Formula, Space group, Case, Theory, Remark, Result
CoAg2Cu3Sn6, P3m1, -, DFT-r2SCAN, -, volume 19.7 Å³/atom
Li2TaBiO6, "R3, rhombohedral", "+1.5% shear, axes [0001] and [11-20]", DFT-PBEsol, -, onset of strong absorption (10 per μm) 2.213 eV; reflectance at 589 nm 28.24 %; refractive index at 589 nm 3.242; extinction coefficient at 589 nm 0.274; refractive index at 193 nm 1.683; extinction coefficient at 193 nm 1.211
Sr2Ti2O5, "Pmmm, orthorhombic", -, DFT-r2SCAN, -, density of states within about 0.2 eV of the Fermi level 0.352 states/eV per atom
CdSn2Se3, "I4/mmm, tetragonal", -, DFT (LDA), -, volume 24.3 Å³/atom
TiCoCu, I4mm, -, MACE-MPA-0 (machine-learned potential), -, lowest optical phonon at the zone centre (negative if imaginary) 165.9 cm⁻¹
TiCuAl2, "P4/mmm, tetragonal", same cell size and shape as TiPtAl2, DFT-r2SCAN, -, density of states within about 0.2 eV of the Fermi level 0.493 states/eV per atom; mean Fermi velocity 4.385 10⁵ m/s; shear modulus (Hill average) 66.89 GPa; Young's modulus (Hill average) 164.9 GPa; elastic constant C11 175.3 GPa; elastic constant C12 59.83 GPa
ReIr3, P63/mmc, -, SevenNet-0 (machine-learned potential), -, shear modulus (Hill average) 52.17 GPa; Young's modulus (Hill average) 148.5 GPa; elastic constant C11 367.9 GPa; elastic constant C12 279.7 GPa; elastic constant C13 293.2 GPa; elastic constant C33 440.4 GPa
NiRh3Co4, "P4mm, tetragonal", -, DFT-r2SCAN, -, net magnetic moment 1.30 μB/atom
Ta2RuPt, "Cmmm, orthorhombic", -, BLYP, -, calculated band gap 0.00 eV
CuAlS2, P63/mmc, -, DFT-PBEsol, -, formation energy -0.73 eV/atom
orthorhombic SrCuO2, -, -2.4% strain applied along the [001] axis, DFT-PBEsol, -, "density of states within about 0.2 eV of the Fermi level 0.173 states/eV per atom; energy relative to the unstrained cell 5.265 meV/atom; uniaxial stress, positive in tension -4.856 GPa"
HfSnTe4, "P-3m1, trigonal", external pressure of 8 GPa, BEEF-vdW, -, density of states within about 0.4 eV of the Fermi level 0.432 states/eV per atom
NaAuS, "P6_3/mmc, hexagonal", -, DFT-PBEsol, -, density 6.771 g/cm³; mean distance to the nearest neighbour 2.670 Å; lattice constant a 4.202 Å; mean distance from the S site to its 3 nearest neighbours 2.426 Å
Ca2Lu3ScO8, "Cm, monoclinic", -, DFT-HSE06, -, mean distance from the Lu site to its 6 nearest neighbours 2.236 Å
Ti2Co3Al2, R3m, -, DFT-r2SCAN, doubtful: two programs disagree under PBEsol, spin polarisation near the Fermi level -8.20 %
Ti2W10Al3Cu, Fmm2, +1.5% biaxial strain in the (001) plane, EAM (force field), -, "energy relative to the unstrained cell 11.21 meV/atom; mean in-plane stress, positive in tension 7.051 GPa"